DFT results

compound & system & method & mean nearest-neighbor separation [Å] & thickness t measured between outermost atomic centres [Å] & distance from a substituent to the closest unsubstituted atom of the slab [Å] \\
\hline
GaN & (101̄0) thin film, ca. 8 Å thick, outermost gallium exchanged for aluminum & PBEsol & 1.851 & 6.268 & 1.777 \\